{"compound": "diffusion of the interstitial Cu along the Σ13 (31-40) twin boundary in WC-type TaN", "method": "RPBE", "remark": "not checked against measurements", "migration barrier (along [0001]) [eV]": 2.15, "migration barrier (along [5-720]) [eV]": 7.36}
{"compound": "wurtzite Al₀.₆₇Sc₀.₃₃N(0001) sandwiched between short-circuited Ru(0001) electrodes", "system": "8 cation planes thick, ordered alloy with zigzag chains of the rarer cation, hcp Ru strained to fit the film, abrupt single-domain model, with 1/3 N added for each outermost cation at its top interface, at the bottom electrode", "method": "PBEsol with a finer k-mesh on r2SCAN+rVV10 geometries", "remark": "the same calculation in r2SCAN+rVV10 missed its lab check; includes any change in the interface's bonding", "change in the electron barrier on polarization switching (pointing away from the electrode minus toward it) [eV]": -0.25}
{"compound": "formation of SiH₂CH₃* and H* from SiH₃CH₃* on the Co/Si-terminated CoSi(100) slab with CO preadsorbed at a surface density of 3.4 nm⁻²", "system": "1.17 nm² surface supercell", "method": "harmonic transition-state theory on rev-vdW-DF2", "remark": "this method missed its lab check on clean surfaces' barriers", "log10 of the forward rate constant in s⁻¹ (200 °C)": 11.4, "log10 of the forward rate constant in s⁻¹ (300 °C)": 11.8, "log10 of the forward rate constant in s⁻¹ (400 °C)": 12.0, "log10 of the backward rate constant in s⁻¹ (300 °C, per site at unit coverages)": 9.7, "log10 of the reaction probability per collision from the gas (300 °C, if the layer doesn't block it)": 0.0}
{"compound": "S in place of one Si atom 2.1 Å below the Sc-terminated ScSi(010) surface", "system": "axes c < a < b", "method": "rev-vdW-DF2", "remark": "this method missed its lab check on pure metals; run without spin, though it may be magnetic", "substitution energy (S taken from gaseous H2S minus H2, Si returned to solid Si) [eV]": -0.99}